Simulation summary

Task: estimate the strained cells' stresses (r²SCAN+rVV10) result for SnTe (tin(II) telluride) (Pnma, no. 62) (temperature: 600, bands: hse06, carriers: electrons, doping: 19).
Answer: AMSET input longitudinal modulus 46 GPa

Q: What does strained cells' stresses (r²SCAN) give for BaSnGeAs2 (P42mc) (temperature: 300, bands: hse06, carriers: electrons, doping: 19)?
A: The AMSET input longitudinal modulus is 78 GPa.

Task: estimate the strained cells' stresses (r²SCAN) result for Se2S (C2) (temperature: 600, bands: hse06, carriers: holes, doping: 19).
Answer: AMSET input longitudinal modulus 22 GPa

Q: What does strained cells' stresses (r²SCAN) give for half-Heusler ScNiSb (F-43m) (temperature: 300, bands: hse06, carriers: holes, doping: 19)?
A: The AMSET input longitudinal modulus is 212 GPa.

Task: estimate the strained cells' stresses (r²SCAN) result for CuGe2P3 (Cc, no. 9) (temperature: 600, bands: hse06, carriers: electrons, doping: 19).
Answer: AMSET input longitudinal modulus 169 GPa

Q: What does strained cells' stresses (r²SCAN) give for Cu2InBSe4 (I-4, no. 82)?
A: The AMSET input longitudinal modulus is 118 GPa.

Task: estimate the strained cells' stresses (r²SCAN+rVV10) result for MgTe9 (C2, no. 5) (temperature: 600, bands: hse06, carriers: holes, doping: 19).
Answer: AMSET input longitudinal modulus 45 GPa

Task: estimate the strained cells' stresses (r²SCAN) result for Th2Ni2InBi (I-42d, no. 122) (temperature: 900, bands: hse06, carriers: electrons, doping: 19).
Answer: AMSET input longitudinal modulus 159 GPa

Q: What does strained cells' stresses (r²SCAN+rVV10) give for HgTe6 (C2, no. 5) (temperature: 300, bands: hse06, carriers: electrons, doping: 19)?
A: The AMSET input longitudinal modulus is 43 GPa.

Q: What does strained cells' stresses (r²SCAN+rVV10) give for BaMgHgSb2 (Pnma, no. 62) (temperature: 600, bands: hse06, carriers: electrons, doping: 19)?
A: The AMSET input longitudinal modulus is 66 GPa.

Task: estimate the r²SCAN result for Sc3InO6 (R3, no. 146) (temperature: 900, carriers: electrons, doping: 19).
Answer: AMSET input longitudinal modulus 295 GPa

Q: What does strained cells' stresses (r²SCAN) give for Bi6TeO12 (R-3, no. 148) (temperature: 900, bands: hse06, carriers: electrons, doping: 19)?
A: The AMSET input longitudinal modulus is 105 GPa.

Task: estimate the strained cells' stresses (r²SCAN) result for RhAsSe (P213) (temperature: 600, bands: hse06, carriers: electrons, doping: 19).
Answer: AMSET input longitudinal modulus 266 GPa

Task: estimate the strained cells' stresses (r²SCAN) result for AgSe (Pbca, no. 61) (temperature: 300, bands: hse06, carriers: holes, doping: 19).
Answer: AMSET input longitudinal modulus 67 GPa

Q: What does strained cells' stresses (r²SCAN+rVV10) give for HfSn2Se4 (Pbam, no. 55) (temperature: 900, bands: hse06, carriers: electrons, doping: 19)?
A: The AMSET input longitudinal modulus is 37 GPa.

Task: estimate the strained cells' stresses (r²SCAN) result for ordered Cd0.5Zn0.5Te (R3m, no. 160) (temperature: 600, bands: hse06, carriers: holes, doping: 19).
Answer: AMSET input longitudinal modulus 68 GPa

Task: estimate the strained cells' stresses (r²SCAN+rVV10) result for CdAsP (I2_12_12_1, no. 24) (temperature: 600, bands: hse06, carriers: electrons, doping: 19).
Answer: AMSET input longitudinal modulus 85 GPa

Q: What does strained cells' stresses (r²SCAN) give for AgP2 (silver diphosphide) (P2_1/c, no. 14) (temperature: 600, bands: hse06, carriers: holes, doping: 19)?
A: The AMSET input longitudinal modulus is 112 GPa.

Task: estimate the strained cells' stresses (r²SCAN) result for Te7Se2 (P2/c, no. 13) (temperature: 300, bands: hse06, carriers: holes, doping: 19).
Answer: AMSET input longitudinal modulus 20 GPa

Q: What does strained cells' stresses (r²SCAN+rVV10) give for AgIn5Te8 (P-42m, no. 111)?
A: The AMSET input longitudinal modulus is 48 GPa.

Task: estimate the strained cells' stresses (r²SCAN) result for Sc3InTe6 (R3, no. 146) (temperature: 900, bands: hse06, carriers: holes, doping: 19).
Answer: AMSET input longitudinal modulus 77 GPa

Q: What does strained cells' stresses (r²SCAN+rVV10) give for GeSbTe (Pnna, no. 52) (temperature: 600, bands: hse06, carriers: electrons, doping: 19)?
A: The AMSET input longitudinal modulus is 41 GPa.

Task: estimate the strained cells' stresses (r²SCAN) result for Ba2CeCd2As4 (R-3m, no. 166) (temperature: 600, bands: hse06, carriers: holes, doping: 19).
Answer: AMSET input longitudinal modulus 93 GPa

Q: What does strained cells' stresses (r²SCAN) give for Ag3Au3Ge4Si6P12 (R3m) (temperature: 900, bands: hse06, carriers: holes, doping: 19)?
A: The AMSET input longitudinal modulus is 147 GPa.

Task: estimate the strained cells' stresses (r²SCAN) result for LiInSb4 (Pnma, no. 62) (temperature: 600, bands: hse06, carriers: electrons, doping: 19).
Answer: AMSET input longitudinal modulus 40 GPa

Task: estimate the strained cells' stresses (r²SCAN+rVV10) result for Cu6HfTaTe7I (Cm).
Answer: AMSET input longitudinal modulus 65 GPa

Task: estimate the strained cells' stresses (r²SCAN) result for HgCd3Sb3As2P3 (P2_1, no. 4) (temperature: 600, bands: hse06, carriers: electrons, doping: 19).
Answer: AMSET input longitudinal modulus 74 GPa

Task: estimate the strained cells' stresses (r²SCAN+rVV10) result for Y4Rh3PtSbTe3 (R3m, no. 160) (temperature: 600, bands: hse06, carriers: holes, doping: 19).
Answer: AMSET input longitudinal modulus 175 GPa

Task: estimate the strained cells' stresses (r²SCAN+rVV10) result for InGaTeSe (R3m, no. 160) (temperature: 600, bands: hse06, carriers: electrons, doping: 19).
Answer: AMSET input longitudinal modulus 49 GPa

Q: What does strained cells' stresses (r²SCAN) give for PaCoGe (Pnma, no. 62)?
A: The AMSET input longitudinal modulus is 197 GPa.

Task: estimate the strained cells' stresses (r²SCAN+rVV10) result for Ba2AuP (Fm-3m, no. 225) (temperature: 600, bands: hse06, carriers: electrons, doping: 19).
Answer: AMSET input longitudinal modulus 78 GPa

Q: What does strained cells' stresses (r²SCAN+rVV10) give for NaSrHgBi (F-43m, no. 216) (temperature: 300, bands: hse06, carriers: holes, doping: 19)?
A: The AMSET input longitudinal modulus is 54 GPa.